Simulation summary

γ-SrRh2As2 was studied in BLYP, where its DOS within ~0.2 eV of EF equals 1.033 states/eV per atom.